Simulation summary

We ran PET-MAD-S 1.6 (machine-learned potential) on LaAl2Ge2 [No. 164] (biaxially strained by +1.5% in the (0001) plane, cell otherwise fixed) and found that its strain energy per atom is 4.523 meV atom⁻¹ and its avg. in-plane stress (+ = tension) is 2.073 GPa.
When LiFeH4 [No. 65] is calculated with LAK, the net magnetization is 0.32 μB per atom.